Calculated properties

## Au1 In4 Rh1 [P4/mmm]
GGA-PBEsol results
DOS within ~0.4 eV of E<sub>F</sub>: 0.427 states/eV per atom
Voigt–Reuss–Hill shear modulus: 26.39 GPa
polycrystalline Young's modulus (Hill): 72.23 GPa
elastic stiffness coefficient c<sub>11</sub>: 122.6 GPa
elastic stiffness coefficient c<sub>12</sub>: 81.63 GPa
elastic stiffness coefficient c<sub>13</sub>: 73.66 GPa

## Ca2 Pt1 Rh1 Si2 [P-4m2], (1+1) SL
GGA-PBEsol results
DOS within ~0.4 eV of E<sub>F</sub>: 0.532 states/eV per atom

## Au1 Ni3 [C2/m]
r²SCAN results
DOS within ~0.4 eV of E<sub>F</sub>: 1.099 states/eV per atom
spin polarization near the Fermi level: -71.85 %
maximum spin magnetic moment on a single atom: 0.711 μ_B

## Al3 Ga3 Ir2 Rh4 [Pmmm], (1+1) SL
HSE results
DOS within ~0.4 eV of E<sub>F</sub>: 0.233 states/eV per atom

## Sr2InSi [Amm2]
r²SCAN results
DOS within ~0.4 eV of E<sub>F</sub>: 0.366 states/eV per atom

## Co2 Pt2 Sn1 U1 [Imm2], (1+1) SL
LDA results
DOS within ~0.4 eV of E<sub>F</sub>: 1.428 states/eV per atom
spin polarization near the Fermi level: 40.59 %
maximum spin magnetic moment on a single atom: 1.046 μ_B

## Fe1 Ni1 Rh2 Zr8 [P42<sub>1</sub>2], (2+2) SL
r²SCAN results
DOS within ~0.4 eV of E<sub>F</sub>: 1.116 states/eV per atom

## B1 Ni1 Rh2 Sc1 [P4/mmm]
OFR2 results
remark: doubtful: the average over energy may be far from the value at the Fermi level itself, and can even change the other way
DOS within ~0.4 eV of E<sub>F</sub>: 0.182 states/eV per atom

## Ga1 Ni1 Pd1 Si1 Sr1 [P4/nmm], (1+1) SL
AM05 results
DOS within ~0.4 eV of E<sub>F</sub>: 0.569 states/eV per atom

## Au1 Cd4 Rh1 [P4/mmm]
GGA-PBEsol results
DOS within ~0.4 eV of E<sub>F</sub>: 0.353 states/eV per atom
maximum zone-centre phonon frequency ω<sub>max</sub> of the modelled cell: 187.5 cm-1

## WMoRu2 [P4/mmm]
rSCAN results
DOS within ~0.4 eV of E<sub>F</sub>: 0.950 states/eV per atom

## Al1 Ga1 Pd2 [P4/mmm], (3+3) SL
HSE results
DOS within ~0.4 eV of E<sub>F</sub>: 0.279 states/eV per atom
Voigt-Reuss-Hill Poisson ratio ν<sub>VRH</sub>: 0.369
v<sub>L</sub> (polycrystal): 4.925 km s⁻¹
polycrystalline transverse sound velocity: 2.243 km s⁻¹
Θ<sub>D</sub> (elastic): 309.2 K

## As1 Cs5 K1 Sb1 [P-6m2], (1+1) SL
TM results
DOS within ~0.4 eV of E<sub>F</sub>: 0.626 states/eV per atom

## Cs2Cd2PSb [P4mm]
LDA results
DOS within ~0.4 eV of E<sub>F</sub>: 0.112 states/eV per atom

## rock-salt VC [Fm-3m]
MS2 results
DOS within ~0.4 eV of E<sub>F</sub>: 0.544 states/eV per atom

## Al10 Mo1 W1 [P321], (2+2) SL
AM05 results
DOS within ~0.4 eV of E<sub>F</sub>: 0.191 states/eV per atom